{"compound": "gaseous MnI⁻", "system": "sextet, anion of: manganese monoiodide", "method": "ωB97X-D3(BJ)", "d(Mn–I) [angstrom]": 2.879}
{"compound": "gaseous MnI(CO)2⁻", "system": "quartet, anion of: dicarbonyliodomanganese", "method": "ωB97X-D3(BJ)", "d(Mn–I) [angstrom]": 2.589, "center-to-ligand Mn-C separation [angstrom]": 1.904, "θ(C–Mn–C) [deg]": 77, "angle C-Mn-I [deg]": 141}